DFT results

1. P(ads) on the Si-terminated (101̄2) face of TaSi₂, P areal density 1.0 nm⁻², minimum-energy site: rev-vdW-DF2 frequency ν of the softest of the three localized P modes with the host held fixed 199 cm⁻¹, P local vibrational mode (LVM) frequency, middle of three, host frozen 251 cm⁻¹, highest of the three vibrational frequencies of P (host atoms fixed) 317 cm⁻¹
2. the transition state for diffusion of P into the Si-terminated C54-TiSi2(111) surface, axes a < b < c, 1.5 P atoms/nm², between its most stable site on the surface and that up to 2.15 Å deep: rev-vdW-DF2 (remark: the clean surface is partly reconstructed; the saddle leads to a state with a displaced host atom) P vibrational frequency (lower of two transverse modes, frozen lattice) 336 cm⁻¹, vibrational wavenumber of P in the frozen host (upper of two modes normal to the path) 389 cm⁻¹
3. subsurface interstitial P under the Al-terminated Al3Ti(110) surface, 1.4 P atoms/nm², most stable site up to 2.15 Å deep: rev-vdW-DF2 (remark: a host atom moved far off its site; metastable, as a structure with a displaced host atom lies over 1 eV lower) frequency ν of the softest of the three localized P modes with the host held fixed 238 cm⁻¹, P local vibrational mode (LVM) frequency, middle of three, host frozen 266 cm⁻¹, highest of the three vibrational frequencies of P (host atoms fixed) 354 cm⁻¹